First-principles data

r2SCAN+rVV10//rev-vdW-DF2 predicts that AlFI* → AlF* + I* on the Al-terminated Al3Ti(110) surface (remark: this method puts whole depositions too far uphill) has a reaction energy (each species adsorbed separately) of 0.34 eV.
r2SCAN+rVV10//rev-vdW-DF2 predicts that the surface reaction Al(CH3)3Br* → Al(CH3)3* + Br* on the Al-terminated γ-TiAl(110) surface (remark: this method puts whole depositions too far uphill; the slab's lower magnetic state isn't used) has a reaction energy (each species adsorbed separately) of -0.41 eV.
optB88-vdW//rev-vdW-DF2 gives the reaction W((CH3)3CN)* → W(CH3C(CH2)(CH3)N)* + H* on Si-terminated tetragonal WSi2(112) (remark: this method puts whole depositions too far uphill) a reaction energy (each species adsorbed separately) of -0.15 eV.
r2SCAN+rVV10//rev-vdW-DF2 gives the reaction Mo(NH3)(PF3)* → Mo(PF3)* + NH3* on Mo/N-terminated β-Mo2N(001) (remark: this method puts whole depositions too far uphill; the program warned about an electronic state) a reaction energy (each species adsorbed separately) of 0.12 eV.
RPBE//rev-vdW-DF2 gives the reaction Zn(dmap)* → Zn* + dmap* on Cu(111) (dmap: 1-dimethylamino-2-propoxide) (remark: this method puts whole depositions too far uphill) a reaction energy (each species adsorbed separately) of 0.89 eV.
optB88-vdW//rev-vdW-DF2 gives the reaction CoH(PF3)4* + H* → Co(PF3)4* + H2* on the Co/Si-terminated CoSi(100) surface (remark: this method puts whole depositions too far uphill) a reaction energy (each species adsorbed separately) of -0.32 eV.
r2SCAN+rVV10//rev-vdW-DF2 gives MoI(ads) + H(ads) → Mo(ads) + HI(ads) on Si-terminated tetragonal MoSi2(112) (remark: this method puts whole depositions too far uphill) a reaction energy (each species adsorbed separately) of 2.74 eV.
RPBE//rev-vdW-DF2 gives the reaction PFO* → PF* + O* on Rh(211) (remark: not checked against measurements) a reaction energy (each species adsorbed separately) of -0.50 eV.
optB88-vdW//rev-vdW-DF2 predicts that the reaction TaCp(CO)* → Ta(Cp)* + CO* on Si-terminated TaSi2(10-12) (remark: this method puts whole depositions too far uphill; the surface itself rearranges) has a reaction energy (each species adsorbed separately) of 0.01 eV.
rev-vdW-DF2 gives the reaction of adsorbed NiCl with adsorbed H to give adsorbed Ni and adsorbed HCl on the Si-terminated (111) surface of NiSi2 (remark: this method puts whole depositions too far uphill) a reaction energy (each species adsorbed separately) of 1.16 eV.
r2SCAN+rVV10//rev-vdW-DF2 gives the reaction CH2* → CH* + H* on Ru(10-11) (remark: not checked against measurements) a reaction energy (each species adsorbed separately) of -1.02 eV.
RPBE//rev-vdW-DF2 gives bond scission in Ta(HBr)NBr* to give TaNBr* and HBr* on the N-terminated ε-TaN(10-11) slab (remark: this method puts whole depositions too far uphill) a reaction energy (each species adsorbed separately) of -0.32 eV.
r2SCAN+rVV10 gives the reaction C2H5* → H* + C2H4(g) (β-hydride elimination; the group's β H atom goes to a surface Ga atom that is bonded to its site) at the two atoms of one dimer (As-C2H5 and bare As) on otherwise clean GaAs(001)-β2(2×4) surface (the dimer is a top one, 2.55 nm² cell) (remark: not checked against measurements) a reaction energy (to the separated products) of 1.50 eV, a reaction energy (to the adsorbed products, before desorption) of 1.34 eV and a desorption energy of the gaseous product of 0.16 eV.
r2SCAN+rVV10//rev-vdW-DF2 gives the loss of one H atom from adsorbed RhH(PF3)2 to the Al/Rh-terminated RhAl(110) surface, leaving Rh(PF3)2* and H* (remark: this method puts whole depositions too far uphill) a reaction energy (each species adsorbed separately) of -0.26 eV.
optB88-vdW//rev-vdW-DF2 predicts that the reaction Al(N(CH3)2)F* → Al(N(CH3)2)* + F* on Al/Co-terminated CoAl(110) (remark: this method puts whole depositions too far uphill) has a reaction energy (each species adsorbed separately) of 0.88 eV.
r2SCAN+rVV10 gives the reaction O-H* + RuCpEt(CO)2 → O-RuEt(CO)2* + CpH (RuCpEt(CO)2 = dicarbonyl(cyclopentadienyl)(ethyl)ruthenium) on β-Si3N4(0001) with 6.0 OH and 6.0 NH per nm² (1.50 nm² cell) (remark: not checked against measurements; the slab has a lower form) a reaction energy (from the separated reactants to the adsorbed products) of 0.30 eV, a reaction energy (from the separated reactants to the separated products) of 1.31 eV and a desorption energy of the gaseous product of 1.00 eV.
rev-vdW-DF2 predicts that decomposition of surface-bound Ir(cyclo-CH2CHCHCHCHCH) to adsorbed Ir and adsorbed cyclo-CH2CHCHCHCHCH on iridium (111) (remark: this method puts whole depositions too far uphill) has a reaction energy (each species adsorbed separately) of 0.10 eV.
RPBE//rev-vdW-DF2 predicts that NH2NH(a) → NH2(a) + NH(a) on the tungsten (110) surface (remark: not checked against measurements) has a reaction energy (each species adsorbed separately) of -2.35 eV.
HSE06-D3(BJ)//r2SCAN+rVV10 predicts that the etch step (*Si)2SiBr2 + H(g) → (*Si)SiHBr2 + *Si• (H• breaking the Si-Si back bond; once the site has reacted with 1 Br2) on Si(100)-(2×1), with one Br on each dimer atom (1.18 nm² cell) (remark: not checked against measurements; includes the strain of a crowded layer; one ligand starts as a bridge to another atom; other bonds change too) has a reaction energy (from the separated reactants to the product) of -1.71 eV.
RPBE//r2SCAN+rVV10 predicts that the reaction MoCp2H2 → MoH(C5H5)2* + H* (MoCp2H2 = bis(cyclopentadienyl)dihydridomolybdenum) on Pt(111) (clean surface) (1.07 nm² cell) (remark: not checked against measurements; its electronic state is in doubt) has a reaction energy (from the separated reactants to the adsorbed products) of -0.13 eV.
optB88-vdW//r2SCAN+rVV10 predicts that the reaction [C4H9S]* + MoOCl4 → Cl* + [C4H9S]MoOCl3* at a full inhibitor layer of butanethiol (bound by BuSH → C4H9S* + ½ H2; 5.6 per nm²), less one molecule per cell, on pristine TiN(100) (1.78 nm² cell) (remark: not checked against measurements; in the adsorbed product the ligand only bridges to the surface; other bonds change too; the reference layer relaxed to a lower form) has a reaction energy (from the separated reactants to the adsorbed products) of -1.43 eV.
optB88-vdW//r2SCAN+rVV10 gives the reaction [C2H3O2]* + MoO2Br2 → Br* + [C2H3O2]MoO2Br at a full inhibitor layer of acetic acid (bound by AcOH + OH* → C2H3O2* + H2O; 3.4 per nm²) on amorphous SiO2 with 4.1 OH/nm² (1.45 nm² cell) (remark: not checked against measurements; one patch of a glass that a learned potential made; the slab has a lower form) a reaction energy (from the separated reactants to the separated products) of 0.79 eV.
rev-vdW-DF2 predicts that the reaction Mo(PhEt)* + O* → Mo(cyclo[C(CHCH3)CHCHCHCHCH])* + OH* on Mo(110) (PhEt: ethylbenzene) (remark: this method puts whole depositions too far uphill) has a reaction energy (each species adsorbed separately) of 0.59 eV.
rev-vdW-DF2 gives the reaction CH3CH2CH3* → CH3CH2CH2* + H* on Co(0001) (remark: not checked against measurements) a reaction energy (each species adsorbed separately) of -0.05 eV.